Simulation summary

DFT-r2SCAN gives LaGaO3 (#74) a strongest infrared line of 299 cm-1, a strongest infrared line's intensity of 852 km/mol, a total infrared intensity of 4433 km/mol and a highest polar longitudinal frequency of 669 cm-1.